DFT results

r2SCAN+rVV10 run on hydroxylated monoclinic HfO2(001), with 7.6 bridging OH per nm², surface Hf atom (bonded to 7 O; 1.5 Å below the surface's top heavy atom; one of 4 alike) finished: shortest Hf–O bond = 2.01 Å, longest Hf-O bond distance = 2.27 Å